Computed values

S on As's site next to a vacancy of Ga in zinc-blende GaAs (F-43m) (charge -1, spin 1/2, about Cs symmetry, nucleus: As with 3 Ga at 2.43 to 2.47 Å, with the most spin, mean of 2 alike) was studied in PBEsol on HSE06 geometries, where its quadrupole coupling eQVzz/h of ⁷⁵As equals 32.8 MHz and its net spin on the atom (in its Voronoi cell) equals 0.188 electrons.